{"formula": "rhombohedral CaPbF4", "sg": "R-3m", "case": "(0001)-plane biaxial strain: +1%", "xc": "WC", "volume [Å³/atom]": 15.2}